First-principles data

An S atom (in F2S; bonded to 2 F, and to 3 Co of the surface) of reacted SF4 (split into F2S (on Co) and 2 × F (on Co)) on adsorbate-free Co (0001) facet (surface concentration Γ = 1.19 nm⁻²) was studied in r2SCAN+rVV10 (remark: other products may be lower), where its bonded S–F distance equals 1.65 angstrom, its shortest S(adsorbate)–Co(surface) bond length equals 2.06 angstrom, its S-Co bond length to surface (max) equals 2.68 angstrom and its height relative to the topmost heavy atom of the surface before adsorption equals 1.7 angstrom.